First-principles data

the reaction Ru(cymene)(tmm)(g) + 2 (CH3)3CNH2(g) → Ru(s) + 10 C2H4(g) + 2 HCN(g) (cymene: p-cymene, tmm: trimethylenemethane) was studied in CCSD(T) with measured sublimation enthalpies, where its reaction enthalpy at 298 K equals 9.02 eV. Within CCSD(T) with measured sublimation enthalpies, the reaction Mo(CH2CHCHCH2)3(g) + 16/3 O3(g) → Mo(s) + CH2CHCHCH2(g) + 8 CO2(g) + 6 H2(g) is found to have a reaction enthalpy at 298 K of -43.20 eV.